Compound  Space group  Case  Method  Remark  Result
Cu4MnTe4  #121  -  r²SCAN  -  average volume per atom 23.4 Å3/atom
ordered Cd0.25Zn0.75S0.5Se0.5  #6  neutral Zn-on-Cd antisite (Zn_Cd), 32 atoms per supercell, pure elements as reference  HSE  -  formation enthalpy -0.27 eV
S4O15I2  #1  Se dopant on an I site (Se_I) (site 1 of 2), 25% Se substitution  r²SCAN+rVV10  doubtful: differences from other cells or methods may come from unequal k-meshes, smearings or other settings  largest single-site spin moment (m_max) 0.263 μB
aluminum monotelluride  #12  -  rVV10  doubtful: it relaxed to a cell whose proportions differ from the given one's by over 8%  isotropic shear modulus μ (Hill approximation) 14.76 GPa; Hill-averaged Young's modulus 37.25 GPa; VRH Poisson's ratio 0.262
ScTiNi2Pd4  #115  -  GGA-PBEsol  -  average volume per atom 13.9 Å3/atom
MnBi2S4  C2/m  neutral Bi vacancy (7-fold site), 28-atom cell, from the pure elements  optB86b-vdW  not the ground state; doubtful: it includes the strain energy of another functional's geometry  formation enthalpy 1.82 eV
ordered Ta0.75Nb0.25P  #44  -  HSE  -  calculated electronic band gap 0.00 eV
In2Ga4Te5Se  -  neutral Ga-on-In antisite (Ga_In) (next to 1 Ga, 2 Se and 1 Te) in a sheet, supercell of 36 atoms  HSEsol  -  calculated largest energy gap near the Fermi level 2.082 eV; calculated ε(lowest unoccupied) − ε(highest occupied) 2.082 eV
Pt4Ag  #12  (001) face, 12.0 Å slab  GGA-PBEsol  -  electronic DOS in a window of about ±0.2 eV centered on the Fermi energy 1.502 states/eV per atom
FrLiAg2S2  C2/m  -  PBE0  -  calculated electronic band gap 3.85 eV
Pt2Ni3  #6  -  MS1  doubtful: it includes the strain energy of another functional's geometry  ΔHf -0.15 eV atom⁻¹
L12 TaIr3  -  Mn dopant on a Ta site (Mn_Ta), 1-in-8 replacement  MS-B86bl  doubtful: it includes the strain energy of another functional's geometry  substitutional energy 2.17 eV